Task: estimate the harmonic phonons in HSE06 (as a correction to r2SCAN's) result for tetragonal KCuS2 (P4/mbm).
Answer: root-mean-square displacement of Cu along one axis at 298 K by HSE06 0.122 Å and mean frequency of Cu's vibrations by HSE06 203 cm⁻¹